a dielectric-dependent hybrid + spin-orbit coupling run on YAlxIn1−xO3 (x = 0.25)–KNbO3 heterointerface, coherently strained to (001)-oriented SrTiO3 finished: hole barrier from the first layer into the second = 0.258 eV, calculated first layer's gap = 5.338 eV, calculated second layer's gap = 2.983 eV
r2SCAN with HSE06 band edges run on crystalline Mo3Ti in contact with Al2O3, interfacial oxygen 2 nm⁻² (remark: a learned potential made the glass; doubtful) finished: hole barrier = 4.234 eV
r2SCAN with HSE06's opening run on a-SiO2/mostly crystalline HfO2 interface with a 50/50 La/Na mixed-oxide layer at 10.9×10¹⁴ cations per cm² (remark: a learned potential made the glass; this method failed its lab check) finished: calculated slab gap = 4.689 eV
r2SCAN+rVV10 run on fcc Co(110)/cubic HfO2(110) interface finished: shortest distance across = 1.94 Å, interface dipole = 1.52 eV